Simulation summary

Formula  Symmetry  Theory  Bulk modulus [GPa]  lab value
fluorite-type SrCl2  Fm-3m  PBE+D3(BJ)  37  bulk modulus = 33.5 GPa (fluorite, single crystal, 300 K, adiabatic, Hill average from single-crystal elastic constants, ultrasonic pulse)